First-principles data

At the r2SCAN level, B_Ge on the film side of the a-Ti$_{0.50}$(Si,Ge)0.50/Si$_{0.5}$Ge$_{0.5}$ contact (sample 13, site 3, neighbors: 5 Ti + 1 Ge + 1 Si) shows a change in volume relative to the undoped structure of -19.8 Å^3, an energy retained once the dopant has been removed of -1e-05 eV and a magnitude of the volume change remaining once the dopant is removed of 0.063 Å^3.

According to r2SCAN, arsenic incorporated in the film on the silicon site surrounded by 6 titanium and 2 silicon atoms (site 11) in sample 2 of silicon contacted with amorphous Ti$_{0.62}$Si$_{0.38}$ has a change in volume relative to the undoped structure of 1.28 Å^3, an energy retained once the dopant has been removed of -0.00011 eV and a magnitude of the volume change remaining once the dopant is removed of 0.049 Å^3.

At the r2SCAN level, the tin atom replacing silicon at film site 10, with 5 titanium and 3 silicon neighbours, in wide sample 6 of an amorphous Ti$_{0.50}$Si$_{0.50}$ contact to silicon shows a change in volume relative to the undoped structure of 4.94 Å^3, an energy retained once the dopant has been removed of 0.0014 eV and a magnitude of the volume change remaining once the dopant is removed of 0.046 Å^3.

According to r2SCAN, substitutional Sb on Si site 4 of plane 4, with 4 Si nearest neighbors, in sample 14 of an amorphous Ti$_{0.50}$Si$_{0.50}$ contact to Si has a change in volume relative to the undoped structure of 9.08 Å^3, an energy retained once the dopant has been removed of 0.00025 eV and a magnitude of the volume change remaining once the dopant is removed of 0.089 Å^3.

At the r2SCAN level, a substitutional antimony impurity at the amorphous-Co$_{0.50}$Si$_{0.50}$-on-Si contact (sample 2, atomic plane 1, Si site 1, first shell of 1 Co and 3 Si) shows a change in volume relative to the undoped structure of 11.6 Å^3, an energy retained once the dopant has been removed of 0.0010 eV and a magnitude of the volume change remaining once the dopant is removed of 0.34 Å^3.

According to r2SCAN, substitutional S on Si site 1 of plane 1, with 4 Si nearest neighbors, in sample 20 of an amorphous Ti$_{0.50}$Si$_{0.50}$ contact to Si has a change in volume relative to the undoped structure of -1.62 Å^3, an energy retained once the dopant has been removed of 0.00042 eV and a magnitude of the volume change remaining once the dopant is removed of 0.15 Å^3.

According to r2SCAN, a substitutional boron impurity at the amorphous-Ti$_{0.50}$Si$_{0.50}$-on-Si contact (sample 26, atomic plane 2, Si site 2, first shell of 1 Ti and 4 Si) has a change in volume relative to the undoped structure of -13.3 Å^3, an energy retained once the dopant has been removed of 0.0016 eV and a magnitude of the volume change remaining once the dopant is removed of 0.25 Å^3.

At the r2SCAN level, Ga substituting for Si in atomic layer 1 (site 1, coordinated by 3 Ti, 2 Ge and 1 Si) in sample 3 of an amorphous Ti$_{0.62}$(Si,Ge)0.38 contact on Si$_{0.5}$Ge$_{0.5}$ shows a change in volume relative to the undoped structure of 2.86 Å^3, an energy retained once the dopant has been removed of 9e-05 eV and a magnitude of the volume change remaining once the dopant is removed of 0.12 Å^3.

At the r2SCAN level, As replacing Si at site 1, coordinated by 4 Ti and 3 Ge, in the amorphous layer of an a-Ti$_{0.62}$(Si,Ge)0.38/Si$_{0.5}$Ge$_{0.5}$ contact (sample 3) shows a change in volume relative to the undoped structure of 1.27 Å^3, an energy retained once the dopant has been removed of 7e-05 eV and a magnitude of the volume change remaining once the dopant is removed of 0.028 Å^3.

At the r2SCAN level, Al for Si in the film (site 5, with 6 Ti and 2 Si as neighbours) at a contact of amorphous Ti0.62Si0.38 on Si, sample 1 shows a change in volume relative to the undoped structure of 7.44 Å^3, an energy retained once the dopant has been removed of 0.00022 eV and a magnitude of the volume change remaining once the dopant is removed of 0.079 Å^3.